Compound & Symmetry & Functional & Remark & ΔH_mix relative to CdO (P63/mmc) and ZnO (P63/mmc) [meV/atom] \\
\hline
rhombohedral ZnCd5O6 & R32 & HSE06 & doubtful: the cell and its end members may not have kept one structure & 21.71 \\
rhombohedral Zn5CdO6 & R32 & r2SCAN & doubtful: the cell and its end members may not have kept one structure & 26.28 \\